First-principles data

We ran GGA-PBE on LiBaGaF6 (space group P312) and found that its energy relative to the P-31c order is 0.020 meV/atom.